First-principles data

We ran r2SCAN on CrAs3 [Im-3, No. 204] and found that its average atomic basin volume of chromium from Bader analysis is 11.8 Å^3 and its average atomic basin volume of arsenic from Bader analysis is 23.0 Å^3.

When CaAl2Te4 [Cccm] is calculated with r2SCAN+rVV10, the theoretical energy band gap is 1.8 eV.

We ran r2SCAN+rVV10 on Y4PTe2Se [P2/m, No. 10] and found that its L* (CIELAB colour) is 58, its colour parameter a* is 4, its CIE 1976 b* coordinate is 6 and its CIE 1976 a,b chroma is 7.

When Pd2SnSe3 [P-3m1, No. 164] is calculated with r2SCAN, the E_form is -0.4 eV/atom.